Simulation summary

Compound	Case	Theory	Remark	Result
dissociation step *CCHCHCCHCO → *CHCCHCHC + *CO on the (111) facet of Ir	-	RPBE//rev-vdW-DF2	-	activation barrier from the adsorbed reactant 0.28 eV
conversion of the ring species cyclo[CCHCHCHCH]* to cyclo[CCCHCHCH]* with release of H* onto Mo(110)	-	RPBE//rev-vdW-DF2	-	activation barrier from the adsorbed reactant 0.60 eV
elementary step CH3O* → CH3* + O* on the Si-terminated (011) surface of PtSi (axes b < a < c)	-	RPBE//rev-vdW-DF2	-	activation barrier from the adsorbed reactant 2.18 eV
reaction Ru(C6H6)(chd)* → Ru(C6H6)* + chd* on Ru(0001) precovered with 7.5 O per nm²	1.59 nm² cell, chd: 1,3-cyclohexadiene	r2SCAN+rVV10//rev-vdW-DF2	the same calculation in rev-vdW-DF2 missed its lab check on clean surfaces' barriers	activation barrier from the adsorbed reactant 3.70 eV; energy of the transition state relative to the gas-phase reactant 1.94 eV
SiCl2F2* → SiCl2F* + F* on Ni/Si-terminated NiSi(111)	-	r2SCAN+rVV10//rev-vdW-DF2	the same calculation in rev-vdW-DF2 missed its lab check; the saddle is mainly another motion than the bond's breaking	activation barrier from the adsorbed reactant 0.82 eV; energy of the transition state relative to the gas-phase reactant 0.45 eV
the reaction Rh(EtCp)* → Rh* + (EtCp)* on Rh(111)	-	optB88-vdW//rev-vdW-DF2	the same calculation in rev-vdW-DF2 missed its lab check; DFT didn't follow the whole path	activation barrier from the adsorbed reactant 1.00 eV
H atom transfer from adsorbed SiH2CH3 to the Si-terminated (112) surface of tetragonal MoSi2, leaving SiHCH3*	-	RPBE//rev-vdW-DF2	the saddle has no imaginary mode on a rigid slab	activation barrier from the adsorbed reactant 0.48 eV
Si3H8(ads) → SiH3SiH2SiH2(ads) + H(ads) on C54-TiSi2(131) (Si/Ti termination, a < b < c)	-	optB88-vdW//rev-vdW-DF2	the same calculation in rev-vdW-DF2 missed its lab check; it probably has a faster way to split	activation barrier from the adsorbed reactant 0.09 eV; energy of the transition state relative to the gas-phase reactant -1.80 eV
AlH(CH3)2I(ads) → AlH(CH3)2(ads) + I(ads) on Al-terminated Al3Ta(110)	-	r2SCAN+rVV10//rev-vdW-DF2	the same calculation in rev-vdW-DF2 missed its lab check; the barrier may be too low, as DFT didn't follow the whole path	activation barrier from the adsorbed reactant 0.30 eV
reaction CHCHCHC(C)CH* → CHCHCH* + CHCC* on Ni-terminated δ-Ni2Si(100) (axes b < a < c)	-	r2SCAN+rVV10//rev-vdW-DF2	the same calculation in rev-vdW-DF2 missed its lab check	activation barrier from the adsorbed reactant 1.47 eV
reaction Mo(C6H6)* → Mo(cyclo[CCHCHCHCHCH])* + H* on Si-terminated Mo3Si(110)	-	RPBE//rev-vdW-DF2	-	activation barrier from the adsorbed reactant 1.85 eV
AlCl_ads → Al_ads + Cl_ads on the (111) surface of nickel	-	rev-vdW-DF2	this method missed its lab check	activation barrier from the adsorbed reactant 0.85 eV; energy of the transition state relative to the gas-phase reactant -2.09 eV